First-principles data

orthorhombic SrMg2Ni (Cmcm) / PBEsol (remark: doubtful: the k-mesh, or the interpolation on it, may be too coarse) / density of states within about 0.2 eV of the Fermi level 0.672 states/eV per atom